Computed values

Q: What does PBEsol on r2SCAN+rVV10 geometries give for an orthorhombic (Pca2_1) Hf0.5Zr0.5O2(001) ferroelectric capacitor with Mo(110) electrodes at zero bias (8 cation planes thick, ordered alloy, bcc Mo strained to fit the film, abrupt single-domain model, polarization counted from cubic fluorite, with Ta in place of all the outermost cations and 1/2 O added for each outermost cation at its top interface, at the bottom electrode) (remark: the same calculation in r2SCAN+rVV10 missed its lab check; includes any change in the interface's bonding)?
A: The Φ_n(P away from electrode) − Φ_n(P toward electrode) is 0.16 eV.

Task: estimate the spin-polarized r2SCAN+rVV10 on geometries relaxed without spin result for a shorted capacitor of wurtzite Al0.67Sc0.33N (0001) between Pt(111) electrodes (8 cation planes thick, ordered alloy with zigzag chains of the rarer cation, fcc Pt strained to fit the film, single domain, with 1 N added for each outermost cation at its top interface, at the bottom electrode) (remark: the same calculation in r2SCAN+rVV10 missed its lab check; an interface reacted; includes any change in the interface's bonding).
Answer: Φ_n(P away from electrode) − Φ_n(P toward electrode) -0.37 eV